DFT results

[r²SCAN+rVV10 shifted to the HSE06 gap] TlAcI (space group P-3m1): long-wavelength index of refraction = 3.51, ε_∞ = 12.3, refractive index at a wavelength of 589 nm = 3.23, optical anisotropy Δn in the long-wavelength limit = 0.491, 589 nm birefringence = 0.606, energy at which direct absorption first reaches 1 per micrometre = 1.15 eV
[r²SCAN+rVV10] Ba₂IrBiN (space group P4/mmm): V/N = 28 Å³ per atom
[r²SCAN] La₈NiGa₂ (space group C2/m): B_0 = 38 GPa
[r²SCAN] Ac₂O₂(SO₄) (space group C2/c): electron DOS effective mass = 0.46 m_e, effective density of states in the conduction band at 300 K = 7.8e+18 per cm³, energy separation to the next conduction band = 0.45 eV, valence-band hole effective mass = 2.8 m_e, DOS effective mass m*_DOS (holes) = 11 m_e, effective density of states for holes at T = 300 K = 9.1e+20 per cm³
[r²SCAN] Ti₃Rh₁₂Sn (space group P4/mmm): reflectivity (450 nm) = 68 %, reflectivity (550 nm) = 64 %, reflectivity (633 nm) = 66 %, reflectivity (650 nm) = 66 %
[r²SCAN+U+rVV10] AuTiF₆ (space group C2/m): enthalpy of formation = -2.6 eV/atom
[r²SCAN+rVV10] Rb8AuI4Br3 (space group R-3m): average Bader charge of Rb = 0.82 e, average Bader charge of Au = -0.80 e, average Bader charge of I = -0.81 e, average Bader charge of Br = -0.84 e
[r²SCAN+rVV10] Bi3InS6 (space group R3m): sulfur 3p occupation number per atom = 4.6, S 3p-band center vs. VBM (occupied states) = -2.47 eV